Calculated properties

At the PBE level, neutral selenium on the germanium site in a sheet of GeSe2 (germanium diselenide) (Se-rich case, periodic cell with 36 atoms) shows a formation enthalpy of 1.44 eV.

According to optB88-vdW, neutral platinum on the selenium site (next to 3 Pt) in SnPtS2Se2 (space group P3m1, #156) (24-atom simulation cell, with respect to the elemental phases) has a formation enthalpy of 1.10 eV.

At the r2SCAN level, neutral germanium on the silicon site (site 1 of 2) in ordered Ge0.5Si2.5N4 (space group I-4, #82) (28-atom simulation cell, with respect to the elemental phases) (remark: doubtful: it includes the strain energy of another functional's geometry) shows a formation enthalpy of 2.68 eV.

According to AM05, a neutral oxygen self-interstitial in MgO (magnesium oxide) (Mg-rich case, periodic cell with 54 atoms) (remark: doubtful: it includes the strain energy of another functional's geometry) has a formation enthalpy of 8.43 eV.